| Formula | Symmetry | Theory | Density of states within about 0.2 eV of the Fermi energy [states/eV per atom] |
|---|---|---|---|
| BaAgSn | Imm2 | LDA (VWN) | 0.370 |